harmonic transition-state theory on RPBE//rev-vdW-DF2 predicts that the reaction Ir(MeCp)* → Ir(cyclo[C(CH2)CHCHCHCH])* + H* on Ir(211) has a log10(k_f/s⁻¹) at 200 °C of 5.9, a log10(k_f/s⁻¹) at 300 °C of 7.0, a log10(k_f/s⁻¹) at 400 °C of 7.8 and a 300 °C reverse rate constant per site at unit coverages, log10(k/s⁻¹) of 2.4.

harmonic transition-state theory on rev-vdW-DF2 predicts that the dissociation of BHN(C(CH3)(NCH3))(CH3)* into Me-amd* and BH* on Cu(111) (Me-amd: N,N'-dimethylacetamidinate) (remark: this method missed its lab check on barriers) has a log10(k_f/s⁻¹) at 200 °C of 1.6, a log10(k_f/s⁻¹) at 300 °C of 3.6, a log10(k_f/s⁻¹) at 400 °C of 5.1 and a 300 °C reverse rate constant per site at unit coverages, log10(k/s⁻¹) of 10.2.

harmonic transition-state theory on rev-vdW-DF2 predicts that the decomposition of surface-bound SiH3Cl to surface-bound SiH3 and chlorine adatom on W(110) (remark: this method missed its lab check on barriers; it probably has a faster way to split; only an estimate, as no saddle converged) has a log10(k_f/s⁻¹) at 200 °C of 10.6, a log10(k_f/s⁻¹) at 300 °C of 11.1, a log10(k_f/s⁻¹) at 400 °C of 11.4, a 300 °C reverse rate constant per site at unit coverages, log10(k/s⁻¹) of 4.4 and a base-10 logarithm of the reactive sticking coefficient at 300 °C of 0.0.

harmonic transition-state theory on optB88-vdW//rev-vdW-DF2 predicts that the reaction Al(Me-amd)* → Al* + Me-amd* on Ru(10-15) (Me-amd: N,N'-dimethylacetamidinate) (remark: the same calculation in rev-vdW-DF2 missed its lab check on barriers) has a log10(k_f/s⁻¹) at 200 °C of 10.1, a log10(k_f/s⁻¹) at 300 °C of 10.7, a log10(k_f/s⁻¹) at 400 °C of 11.1 and a 300 °C reverse rate constant per site at unit coverages, log10(k/s⁻¹) of 7.6.

harmonic transition-state theory on rev-vdW-DF2 gives the reaction RhHCl2* → RhCl2* + H* on Rh(111) (remark: this method missed its lab check on barriers) a log10(k_f/s⁻¹) at 200 °C of 13.0, a log10(k_f/s⁻¹) at 300 °C of 13.0, a log10(k_f/s⁻¹) at 400 °C of 13.0 and a 300 °C reverse rate constant per site at unit coverages, log10(k/s⁻¹) of 12.4.

harmonic transition-state theory on r²SCAN+rVV10//rev-vdW-DF2 predicts that *CH3C(CH3)N + *O → *CH3C(CH2)N + *OH on Mo(321) (remark: the same calculation in rev-vdW-DF2 missed its lab check on barriers) has a 200 °C forward rate constant per site at unit coverages, log10(k/s⁻¹) of 2.0, a 300 °C forward rate constant per site at unit coverages, log10(k/s⁻¹) of 3.8, a 400 °C forward rate constant per site at unit coverages, log10(k/s⁻¹) of 5.1 and a 300 °C reverse rate constant per site at unit coverages, log10(k/s⁻¹) of 3.4.

harmonic transition-state theory on r²SCAN+rVV10//rev-vdW-DF2 predicts that scission of chemisorbed Ru(CO)4 into adsorbed Ru(CO)3 and adsorbed CO on CsCl-type RuSi(110) with Ru/Si termination (remark: the same calculation in rev-vdW-DF2 missed its lab check on barriers; an earlier saddle may be higher; it probably has a faster way to split; no saddle was found on the path) has a log10(k_f/s⁻¹) at 200 °C of 9.3, a log10(k_f/s⁻¹) at 300 °C of 10.0, a log10(k_f/s⁻¹) at 400 °C of 10.6, a 300 °C reverse rate constant per site at unit coverages, log10(k/s⁻¹) of 6.3 and a base-10 logarithm of the reactive sticking coefficient at 300 °C of 0.0.

harmonic transition-state theory on optB88-vdW//rev-vdW-DF2 gives cleavage of hydrogen from surface-bound CH2CNH, with CH2CN and H both staying adsorbed, on RuAl(100) terminated by aluminum (remark: the same calculation in rev-vdW-DF2 missed its lab check on barriers) a log10(k_f/s⁻¹) at 200 °C of -1.3, a log10(k_f/s⁻¹) at 300 °C of 1.4, a log10(k_f/s⁻¹) at 400 °C of 3.2, a 300 °C reverse rate constant per site at unit coverages, log10(k/s⁻¹) of 0.7 and a base-10 logarithm of the reactive sticking coefficient at 300 °C of 0.0.

harmonic transition-state theory on RPBE//rev-vdW-DF2 gives the reaction Ta(CH3NCH2)(N(CH3)2)4* → Ta(N(CH3)2)4* + CH3NCH2* on Si-terminated TaSi2(10-12) (remark: an earlier saddle may be higher) a log10(k_f/s⁻¹) at 200 °C of -1.3, a log10(k_f/s⁻¹) at 300 °C of 1.1, a log10(k_f/s⁻¹) at 400 °C of 2.8 and a 300 °C reverse rate constant per site at unit coverages, log10(k/s⁻¹) of -9.4.

harmonic transition-state theory on RPBE//rev-vdW-DF2 predicts that the fragmentation of adsorbed Nb(CH3)2Cl2 into Nb(CH3)Cl2 and CH3 adspecies on Si-terminated NbSi2(10-12) (remark: the surface itself rearranges; only an estimate, as no saddle converged) has a log10(k_f/s⁻¹) at 200 °C of 12.7, a log10(k_f/s⁻¹) at 300 °C of 12.7, a log10(k_f/s⁻¹) at 400 °C of 12.7 and a 300 °C reverse rate constant per site at unit coverages, log10(k/s⁻¹) of 0.3.

harmonic transition-state theory on rev-vdW-DF2 predicts that the dissociation of Co(CH3C(O)CHC(CH2)O)* into Co* and CH3C(O)CHC(CH2)O* on Si-terminated CoSi2(111) (remark: this method missed its lab check on barriers; the saddle has no imaginary mode on a rigid slab; the surface itself rearranges; the barrier may be too low, as DFT didn't follow the whole path) has a log10(k_f/s⁻¹) at 200 °C of 5.7, a log10(k_f/s⁻¹) at 300 °C of 6.8, a log10(k_f/s⁻¹) at 400 °C of 7.5 and a 300 °C reverse rate constant per site at unit coverages, log10(k/s⁻¹) of 5.2.

harmonic transition-state theory on optB88-vdW//rev-vdW-DF2 predicts that CH3CHCH2_ads → CH3CHCH_ads + H_ads on silicon-terminated TiSi2(111) with the C54 structure (remark: the same calculation in rev-vdW-DF2 missed its lab check on barriers) has a log10(k_f/s⁻¹) at 200 °C of 6.0, a log10(k_f/s⁻¹) at 300 °C of 7.3, a log10(k_f/s⁻¹) at 400 °C of 8.2, a 300 °C reverse rate constant per site at unit coverages, log10(k/s⁻¹) of 6.4 and a base-10 logarithm of the reactive sticking coefficient at 300 °C of -4.6.